rVV10 predicts that phosphorus on the selenium site (site 4 of 4) in Ga3Se2S (space group P3m1) (1 out of 12) has a substitutional energy of 1.32 eV.
SOGGA predicts that Hg substituting for In in Zn2InPN4 (space group Pmn21) (1 in 4) (remark: doubtful: it includes the strain energy of another functional's geometry) has a substitutional energy of 3.07 eV.
SOGGA predicts that aluminum on the zinc site (site 1 of 2) in ordered Mg0.2Zn0.8Te (space group I-4m2) (1 out of 12) (remark: doubtful: it includes the strain energy of another functional's geometry) has a substitutional energy of 1.36 eV.
r2SCAN predicts that iron on the tin site in Sn2Si3C2Ge3 (space group C2) (1 out of 6) has a substitutional energy of 0.61 eV.